Simulation summary

individual Zn atom on the (0001) surface of Ti by PBEsol (remark: the program warned about an electronic state) → shortest interatomic distance to Ti at the equilibrium adsorption site (lowest in energy) 2.64 Å, height above the topmost atom of the clean surface at the most stable adsorption site 1.95 Å, absolute Hirshfeld spin moment of the adatom at its most stable site 0.01 μ_B